{"formula": "MgSeO3 (magnesium selenite)", "sg": "Pnma", "case": "(100) slab, 5.9 Å slab", "xc": "MACE-MPA-0 (machine-learned potential)", "surface energy [J/m2]": 0.54}
{"formula": "MgSc2Hf", "sg": "P4/mmm", "case": "(110) slab, 4.5 Å slab", "xc": "DFT-HSE06", "remark": "doubtful: it includes the strain energy of another functional's geometry", "surface energy [J/m2]": 1.19}